r²SCAN+rVV10 predicts that the (111) surface plane of monoclinic barium superoxide (Ba(O<sub>2</sub>)<sub>2</sub>) (C2/c, monoclinic) has a surface energy of 0.46 J/m².
r²SCAN+U gives hexagonal Ba<sub>3</sub>Fe<sub>2</sub>WO<sub>9</sub> (P6<sub>3</sub>mc, hexagonal) a net magnetic moment μ of 0.00 μB per atom.
AMSET (on r²SCAN's bands) gives orthorhombic Li<sub>3</sub>BiO<sub>4</sub> (Pnma, orthorhombic) a μ<sub>n</sub> (photodiode) of 55.0 cm2/V·s and a hole drift mobility in the photodiode of 8.6 cm2/V·s.
revTPSS gives rhombohedral Ti<sub>3</sub>Co<sub>4</sub>Cu (R-3m, rhombohedral) a heat of formation of -0.33 eV per atom.